## Ag2CuAsO4 (P1)
r2SCAN with independent particles and HSE06's gap, where absorption reaches 1 per μm results
remark: by direct transitions alone, 0.61 eV above the indirect gap
optical absorption edge taken at α = 1 μm⁻¹: 1.66 eV

## KNaPtTe2 (Cmc21)
r2SCAN+rVV10 results
E_f: -0.81 eV/atom